{"compound": "monoclinic HfO2", "space_group": "P21/c", "system": "C on O's site next to Nb on Hf's site, charge +2, spin 1/2, on the O site with 3 Hf at a mean 2.08 Å, about C1 symmetry, nucleus: O with 3 Hf at 2.05 to 2.11 Å, 2.8 Å from the atom with the most spin", "method": "DFT-HSE06", "atomic p spin population ρp (PAW sphere) [electrons]": 0.013}
{"compound": "wurtzite aluminum nitride", "space_group": "P6_3mc, No. 186", "system": "Ca_Al–Ga_Al complex, charge +1, spin 1, about C1 symmetry, nucleus: N with 3 Al at 1.91 to 1.94 Å and 1 Ca at 2.23 Å, 3.75 Å from the atom with the most spin", "method": "DFT-HSE06", "atomic p spin population ρp (PAW sphere) [electrons]": 0.494}